Computed values

Compound	Case	Method	Remark	Result
InGaZnO4 in the amorphous phase	O atom (bonded to 1 In, 1 Ga and 2 Zn; 3.08 Å from the defect) at interstitial H (charge +1; as a hydroxyl; nearest metals Zn at 2.3 Å, Ga at 2.5 Å, Zn at 2.6 Å, Ga at 2.7 Å and Zn at 3.4 Å)	r2SCAN	such values missed their lab check; a learned potential made the glass	¹⁷O QCC (C_Q) -2.90 MHz; quadrupolar asymmetry 0.54
gaseous SnCl3(NH2)	name: amidotrichlorotin	ωB97M-V//ωB97X-D3(BJ)	-	ΔE_relax (cation, neutral geometry → cation geometry) -0.97 eV; energy of the optimised anion relative to the vertically formed anion -1.41 eV
Sb on W's site in free-standing monolayer 2H-WSe2	-	HSE06	not checked against measurements	formation energy when neutral (from solid Sb and bcc W) 5.02 eV
Ti_S defect in a free-standing 2H-MoS2 monolayer	-	r²SCAN+rVV10	such values missed their lab check	transition level ε(0/+1) measured from the VBM 0.25 eV; donor ionization energy (0/+1) 1.51 eV; ε(+1/0) − E_vac -5.91 eV; acceptor ionization energy (-1/0) 1.97 eV; transition level ε(-1/0) measured down from the CBM -0.20 eV; ε(0/-1) − E_vac -4.19 eV
neutral La atom interacting with a neutral Pt atom in vacuum	lowest electronic state found	scalar-relativistic r²SCAN	-	E(HOMO) at a distance of 1.5 Å -2.41 eV; E(HOMO) at a distance of 1.6 Å -2.89 eV; E(HOMO) at a distance of 1.8 Å -2.96 eV; E(HOMO) at a distance of 2 Å -3.06 eV; E(HOMO) at a distance of 2.2 Å -3.21 eV
α-cristobalite SiO2(101) with 4.9 single silanols per nm²	O atom (in C6H15O3Si; bonded to C and Si; accepting an H bond from O; one of 3 alike) of the adsorbed product of the step O-H* + Si(OEt)4 → O-Si(OEt)3* + EtOH, coverage 0.61 per nm²	r²SCAN on r²SCAN+rVV10 geometries	the product may have lower forms	Bader atomic charge q(O) in the electronic ground state -1.39 e; q_Bader(O) with the core hole (hole charge included) -0.79 e; gain in QTAIM electron population of the adsorbate due to the core hole (exaggerates the charge transfer) 0.11; range of initial-state O 1s core-level shifts among like atoms (max − min) 0.39 eV
solid Ga(C12H22N3)H2 (C12H22N3 has SMILES CN(C)Cc1ccc(CNC(C)(C)C)[n-]1)	molecular crystal, space group C2/c, 4 formula units per primitive cell, hypothetical packing copied from the Al analogue	rev-vdW-DF2	-	dens. 1.331 g cm⁻³; lattice parameter along the unique axis 6.471 angstrom
bare amorphous HfO2	ligand transfer O* + COF2 → O-COF* + F*, which hands F to a top Hf atom (originally bonded to 5 O), 1.19 nm² cell	RPBE//r²SCAN+rVV10	not checked against measurements; one patch of a glass that a learned potential made	intrinsic barrier from the adsorbed state 0.13 eV; transition state energy with respect to the separated reactants -0.83 eV; reverse activation barrier, Ea,rev 1.17 eV
bare Rh(111)	reaction C5H5* → C5H4* + H* (ligand's decomposition on a metal; following CpH → C5H5* + H), 0.99 nm² cell	RPBE//r²SCAN+rVV10	its electronic state is in doubt; r2SCAN+rVV10's magnetism here may be an artefact	energy barrier 1.19 eV; barrier for the reverse reaction 0.45 eV
amorphous In-Zn oxide (In:Zn = 1:2)	Zn atom (bonded to 4 O; 3.78 Å from the defect) at interstitial H (charge -1; as H on metal; nearest metals Zn at 1.7 Å, Zn at 1.8 Å, In at 2.1 Å, Zn at 3.1 Å and Zn at 3.7 Å)	HSE06 on r²SCAN geometries	such values missed their lab check; a learned potential made the glass; usually not the lowest form at this charge	C_Q(⁶⁷Zn) -13.5 MHz
gaseous SnH2I⁻	anion of: dihydridoiodotin	ωB97M-V//ωB97X-D3(BJ)	-	multiplicity of the electronic ground state 1
reaction of the HF2⁻ anion with VO(OH)2–OVO(OH)2 (model compound for V2O5) that cleaves the V–O linkage in water	3 further explicit waters, etchant at 1 mol/L, an alternative to the lowest path found, a path on which the metal first binds the new group	ωB97M-V/C-PCM//B3LYP-D4	this method missed its lab check; the metal has fewer neighbors than in many solids, so may react far more easily than its film; the metal may hold too few waters; ωB97M-V's barriers on metals are below measured ones; forms with a further bridge, which can be much lower, were left out	largest free energy barrier at 25 °C measured from the reactants or any preceding minimum 52.1 kJ mol⁻¹